DFT results

According to DFT-r2SCAN, the (111) surface of Rh3Sn in Pm-3m (9.0 Å film) has a vacuum work function of 4.70 eV.
According to DFT-r2SCAN, a thin (110)-oriented layer of Au₂Al (about 10 Å thick, with Hg for the outermost Au) has a vacuum work function of 4.58 eV.
According to DFT-PBEsol, a (100) film of BaMgGa3 (about 14 Å thick) has a vacuum work function of 3.48 eV.
At the DFT-PBEsol level, the (100) Ru₂Co₃ surface in C2/m, #12 (3.6 Å film) shows a vacuum work function of 4.88 eV.
At the r2SCAN+rVV10 level, the (100) Ni₂InSn₂ surface in Pmmn, #59 (6.6 Å film) shows a vacuum work function of 4.58 eV.
According to DFT-r2SCAN, the (0001) La₃Co₃Sb surface in P6₃/m, #176 (4.2 Å film) has a vacuum work function of 2.59 eV.
At the TASK level, the (010) Sc₆Sb₃AsSe₂ surface in C2/m, #12 (11.8 Å film) shows a vacuum work function of 3.16 eV.
According to r2SCAN+SOC, the (001) surface of SrMg6La5 in Immm (8.4 Å film) has a vacuum work function of 3.34 eV.
According to DFT-r2SCAN, the (11-20) HgSbAs surface in P3m1, #156 (21.8 Å film) has a vacuum work function of 4.27 eV.
According to GAM, a thin (001)-oriented layer of La₃Ga₂Ge₄ (about 8 Å thick (on the ordered crystal's own axes)) has a vacuum work function of 3.72 eV.
At the MGGAC level, a thin (100)-oriented layer of NiAu₅ (about 13 Å thick ({100} on the underlying tetragonal axes), with Zn for the outermost Au) shows a vacuum work function of 4.16 eV.
According to DFT-r2SCAN, the (010) La₃Ni₄Si₂ surface in C2/m, #12 (6.0 Å film) has a vacuum work function of 3.23 eV.
At the DFT-HSE06 level, a thin (110)-oriented layer of CaP₃ (about 11 Å thick, with As for the outermost P) shows a vacuum work function of 4.20 eV.
According to DFT (LDA), the (110) MoRuAl surface in I4mm, #107 (10.4 Å film) has a vacuum work function of 4.84 eV.
According to DFT-HSE06, the (100) TiPdNiAu surface in I-4m2, #119 (7.7 Å film) has a vacuum work function of 4.38 eV.
At the DFT-PBEsol level, the (100) LaIr₂Al₂ surface in P4/nmm, #129 (12.8 Å film) shows a vacuum work function of 3.98 eV.
According to DFT-HSE06, the (001) Pd₆Au₅Al surface in Immm, #71 (12.4 Å film) has a vacuum work function of 5.20 eV.
At the DFT-PBEsol level, the (11-20) Co₄Pd surface in R-3m, #166 (5.1 Å film) shows a vacuum work function of 4.51 eV.
According to DFT-HSE06, the (11-20) surface of TiIrPt in P63/mmc (8.7 Å film) has a vacuum work function of 4.91 eV.
According to DFT-r2SCAN, the (100) surface of PtPdZn4 in C2/m (16.2 Å film) has a vacuum work function of 3.92 eV.
At the DFT-PBEsol level, a thin (100)-oriented layer of BaAu₄As₂ (about 12 Å thick (on the ordered crystal's own axes), with Cu for the outermost Au) shows a vacuum work function of 4.48 eV.
According to BLYP, the (010) Zr₂NiCu surface in P2₁/m, #11 (6.2 Å film) has a vacuum work function of 3.02 eV.
According to r2SCAN+D3(BJ)-ATM, the (100) Zr₆MoRh surface in I4/mmm, #139 (4.6 Å film) has a vacuum work function of 3.86 eV.
At the DFT-r2SCAN level, an atomically thin sheet of CdI2-type HfTe₂ (3 layers) shows a vacuum work function of 4.83 eV.
At the DFT-HSE06 level, the (100) LaIr₂B₂C surface in I4/mmm, #139 (9.6 Å film) shows a vacuum work function of 4.04 eV.
According to DFT-HSE06, the (001) MnNi₃Ga surface in C2/c, #15 (8.2 Å film) (remark: doubtful) has a vacuum work function of 4.54 eV.
At the r2SCAN+rVV10 level, the (101) delta′-Ti₂N surface in I4₁/amd, #141 (14.9 Å film) shows a vacuum work function of 2.94 eV.
According to DFT-PBEsol, the (11-20) surface of Y4C2Te in R-3m (9.2 Å film) has a vacuum work function of 3.19 eV.
At the DFT-PBEsol level, the (110) Ir₄Zn₅ surface in I4/mmm, #139 (22.5 Å film) shows a vacuum work function of 5.21 eV.
At the rVV10 level, an atomically thin sheet of MgPt₃O₈ in R-3m, #166 (2 layers) (remark: doubtful) shows a vacuum work function of 7.52 eV.
At the SG4 level, the (110) Sc₅Ir₄Ga surface in P4/mmm, #123 (4.5 Å film) shows a vacuum work function of 3.68 eV.
At the DFT-PBEsol level, the (11-20) surface of TiCrC in R3m (8.9 Å film) shows a vacuum work function of 3.40 eV.